DFT results

r2SCAN+D3(BJ)-ATM gives titanium replacing bismuth (TiBi) (next to 3 Bi) in sulphotsumoite (Bi3Te2S) (substituted fraction x = 1/18) (remark: doubtful) a net spin moment of the cell of 0.335 μB and a largest spin moment on one atom of 0.039 μB.

OFR2 predicts that scandium replacing hafnium (Sc_{Hf}) in HfVCo4 (No. 216) (substituted fraction x = 1/4) (remark: doubtful: it includes the strain energy of another functional's geometry) has a substitution energy of 0.4 eV.

SCAN+rVV10 gives the Pt8Ge (100) surface (No. 139) (slab thickness = 16.5 Å) (remark: doubtful: it includes the strain energy of another functional's geometry) a surface energy of 1.8 J/m².

Hartree-Fock predicts that molybdenum replacing indium (MoIn) in chalcopyrite AgInTe2 (substituted fraction x = 1/8) has a net spin moment of the cell of 1 μB and a largest spin moment on one atom of 0.945 μB.

PET-OMAD-S (machine-learned potential) gives tungsten replacing titanium (WTi) (8-fold site) in Ti5Si3 (No. 193) (substituted fraction x = 1/20) a substitution energy of 0.6 eV.

GGA-PBEsol gives oxygen replacing nitrogen (ON) (next to 1 Hf, 1 Ti and 4 Zr) in HfZr3TiN5 (No. 107) (O doping level: 4%) a density of states within about 0.4 eV of the Fermi level of 0.364 states/eV per atom.

MS-PBEl predicts that a neutral Ni vacancy in MnNi2Al4 (R-3m) (28-atom cell, from the pure elements) (remark: doubtful: it includes the strain energy of another functional's geometry) has a formation energy of 2.2 eV.

r2SCAN+SOC gives Al substituting for Nb in L12 NbRu3 (Pm-3m) (12.5% Al) a density of states within about 0.4 eV of the Fermi level of 1.080 states/eV per atom.

GGA-PBEsol predicts that Zr4Nb4Ni (No. 139) has a volume of 19 Å³ per atom.

HSE predicts that a neutral missing gadolinium atom (VGd) in CsGdTe4 (No. 125) (24-atom host supercell) has a calculated gap between filled and empty levels of 0.000 eV.

r2SCAN+SOC predicts that the La2AsSe (110) surface (No. 123) (slab thickness = 6.1 Å) has a work function of 2.6 eV.

PET-OMat-S (machine-learned potential) predicts that a neutral missing phosphorus atom (VP) (site 2 of 4) in In2Ga3P4As (No. 44) (30-atom supercell, referenced to the pure elements) has a formation energy of 1.9 eV.

OFR2 gives tantalum replacing zirconium (TaZr) in Zr2WTiTe8 (No. 2) (substituted fraction x = 1/6) (remark: doubtful: it includes the strain energy of another functional's geometry) a substitution energy of 1.6 eV.

HSE gives the ordered Ba0.8Ca0.2Te (11-20) surface (No. 166) (slab thickness = 9.6 Å) a mean distance to the nearest neighbour of 3.296 Å, a distance between the film's outermost nuclei of 7.530 Å and a shortest distance between two atoms of 3.050 Å.

AM05 gives a neutral missing oxygen atom (VO) (site 6 of 7) in BaCuP2O7 (No. 2) (44-atom supercell, referenced to the pure elements) (remark: doubtful: it includes the strain energy of another functional's geometry) a formation energy of 3.7 eV.

PET-OMat-S (machine-learned potential) gives Zr3Ti5Cd4Au4 (No. 6) a transverse speed of sound in a polycrystal of 2.029 km/s and an elastic Debye temperature of 252.6 K.